Cu2ZrSeS2 [Cm, monoclinic] by SG4 → enthalpy of mixing ΔH_mix from the C2/m end members Cu2ZrS3 and Cu2ZrSe3 1.781 meV per atom